Simulation summary

1T-hafnium(IV) telluride [P-3m1, No. 164]; r2SCAN+D4; depth of the highest occupied state below the vacuum level in an isolated layer 4.81 eV; work function difference ΔΦ between the two faces of a free-standing layer 0.00 eV; calculated bulk-to-monolayer band-gap widening 0.00 eV; areal magnetization of an isolated monolayer 0 μB per nm²; energy of exfoliation 15.0 meV/Å²
In3Te4 [R-3m, No. 166]; optB88-vdW; depth of the highest occupied state below the vacuum level in an isolated layer 5.27 eV; work function difference ΔΦ between the two faces of a free-standing layer 0.00 eV; calculated bulk-to-monolayer band-gap widening 0.00 eV; areal magnetization of an isolated monolayer 0 μB per nm²; energy of exfoliation 22.0 meV/Å²